La5YSnSiC2 (Immm); r²SCAN (remark: doubtful: the cell and its end members may not have kept one structure); energy of mixing from Y6SnSiC2 and La6SnSiC2 in the Fm-3m structure: 16.23 meV/atom